Simulation summary

[ωB97M-V//ωB97X-D3(BJ)] gaseous La(OAc)3, name: tris(acetato)lanthanum (remark: not checked against measurements; the ion is at best metastable): adiabatic electron affinity = -0.20 eV, VDE (anion) = 0.50 eV
[CCSD(T)//ωB97X-D3(BJ)] gaseous SiF3(NHtBu), name: (tert-butylamino)trifluorosilane (remark: not checked against measurements; the ion is at best metastable; a dipole-bound anion wouldn't show in this basis): adiabatic electron affinity = -0.93 eV
[CCSD(T)//ωB97X-D3(BJ)] gaseous Cr(CO)2, name: dicarbonylchromium (remark: a ground state's spin is unsure): adiabatic electron affinity = 0.77 eV
[B2GP-PLYP-D3(BJ)//ωB97X-D3(BJ)] gaseous NbO, name: niobium monoxide (remark: this method's mean absolute error is over its lab check's limit; spin-contaminated): adiabatic electron affinity = 1.02 eV
[r2SCAN-D4//ωB97X-D3(BJ)] gaseous MoCl(NCMe), name: (acetonitrile)chloromolybdenum (remark: not checked against measurements; a ground state's spin is unsure; the ion may have a lower form): adiabatic electron affinity (rearranged anion) = 1.54 eV
[B2GP-PLYP-D3(BJ)//ωB97X-D3(BJ)] gaseous W(CO)5(CNMe), name: pentacarbonyl(methyl isocyanide)tungsten (remark: not checked against measurements): adiabatic electron affinity (AEA) with the anion as a loose complex of fragments = 0.21 eV, E(neutral) − E(anion) at the optimised anion geometry (weakly bound fragments) = 2.68 eV
[CCSD(T)//ωB97X-D3(BJ)] gaseous MoCl2(PMe3), name: dichloro(trimethylphosphine)molybdenum (remark: not checked against measurements; a ground state's spin is unsure): adiabatic electron affinity = 0.94 eV, VDE (anion) = 1.62 eV
[ωB97M-V//ωB97X-D3(BJ)] gaseous CrO(OH)(OiPr), name: hydroxo(isopropoxo)oxochromium (remark: not checked against measurements): adiabatic electron affinity = 1.78 eV